Computed values

According to PBE, Sr2AlTaO6 (R-3) has a computed energy gap of 3.68 eV. At the HSE06 level, LiPrPtSn (P63mc) (remark: 4f levels left out) shows a computed energy gap of 0.00 eV. At the HSE06 level, β-TeI shows a computed energy gap of 1.33 eV. In the lab, it shows a band gap of 0.78 eV (β, single crystal, thermal gap from conductivity, electrical conductivity vs temperature). According to r2SCAN, Li3Ca4Mg5 (P-6m2) has a computed energy gap of 0.00 eV. At the r2SCAN level, Al2Si2O5F4 (P1) shows a computed energy gap of 7.00 eV. According to r2SCAN, W2MoN2 (R-3m) has a computed energy gap of 0.00 eV. According to HSE06, RbHS·H2O (Cmc21) has a computed energy gap of 4.74 eV. According to PBE, Ho3W2B10 (P2/m) (remark: 4f levels left out) has a computed energy gap of 0.00 eV. According to HSE06, CsSb(PO4)2 (P-3) has a computed energy gap of 5.29 eV. At the r2SCAN level, La2MgZrO6 (P21/c) shows a computed energy gap of 4.79 eV. According to HSE06, KCN (Cc) has a computed energy gap of 6.80 eV. According to HSE06, CaMg2Cu3As3 (P4/nmm) has a computed energy gap of 0.33 eV. At the r2SCAN level, Er(OH)3 (P63/m) (remark: 4f levels left out) shows a computed energy gap of 4.36 eV. According to HSE06, Li2SrMgF6 (R-3) has a computed energy gap of 9.00 eV. At the HSE06 level, Ba4Hg5O8I2 (P-1) shows a computed energy gap of 2.82 eV. According to HSE06, NaBO2 (P21/c) has a computed energy gap of 6.99 eV.